{"formula": "chalcopyrite AgAlSe₂", "case": "wavelength: 589", "xc": "HSE06 with independent particles", "absorption coefficient α at λ = 589 nm from the HSE06 band structure [per μm]": 0, "electronic dielectric constant ε∞ (HSE06, IPA)": 5.66}
{"formula": "ZrMo2O8", "sg": "C2/m", "case": "wavelength: 589", "xc": "HSE06 with independent particles", "absorption coefficient α at λ = 589 nm from the HSE06 band structure [per μm]": 0, "electronic dielectric constant ε∞ (HSE06, IPA)": 3.88, "Abbe number from the HSE06 band structure": 25.7}